Simulation summary

Formula, System, Theory, Remark, ¹¹⁵In NQCC (C_Q) [MHz]
"amorphous multicomponent oxide with In, Ga and Zn cations in a mole ratio of 4:1:1", "In atom (bonded to 5 O at 2.01 to 2.25 Å), undefected host, quenched structure no. 1", HSE06 on r2SCAN geometries, "such values missed their lab check, which had only other elements; a learned potential made the glass; the sign means little, as η is near 1", -349